Within transition-state theory on ωB97M-V//r2SCAN+rVV10, the reaction O-H* + MoO2Cl2 → O-MoO2Cl* + HCl at a full inhibitor layer of methanesulfonic acid (bound by MeSO3H + OH* → CH3SO3* + H2O; 3.4 per nm²), less one molecule per cell, on a-SiO2 (4.1 OH/nm²) (in-plane cell area 1.45 nm², pressure of the gas 10 Pa) (remark: not checked against measurements; one patch of a glass that a learned potential made; the slab has a lower form; with estimated vibrations) is found to have an activation energy for reaction out of the adsorbed state from the Arrhenius equation at 400 °C of 0.82 eV, a log10 of the rate constant from the adsorbed state in s⁻¹ at 400 °C of 5.5, a log10(k_−1/s⁻¹) for the reverse step at 400 °C of 12.1 and a log10 of the reaction probability at 400 °C of -6.5.